{"formula": "orthorhombic Ni2 O4 Pd1", "sg": "Cmmm, no. 65", "xc": "r2SCAN+U", "hole effective mass along [001] [m0]": 0.80, "hole effective mass along the a axis [m0]": 1.1, "b-axis hole effective mass [m0]": 2.5}
{"formula": "monoclinic Na1 O5 Te1 V1", "sg": "P21/c, no. 14", "xc": "r²SCAN", "hole eff. mass (15° from bc-plane normal) [m0]": 2.2, "effective hole mass along a direction tilted 15° from the c axis [m0]": 3.5, "b-axis hole effective mass [m0]": 8.8}
{"formula": "monoclinic Ga2 P2 Sr1", "sg": "P2/m, no. 10", "xc": "r²SCAN", "valence-band hole effective mass at an angle of 12° to a [m0]": 0.22, "b-axis hole effective mass [m0]": 0.67, "hole eff. mass (12° from ab-plane normal) [m0]": 1.2}
{"formula": "monoclinic Ca2 F7 In1", "sg": "P21/c, no. 14", "xc": "r²SCAN", "b-axis hole effective mass [m0]": 30, "hole effective mass along [001] [m0]": 39}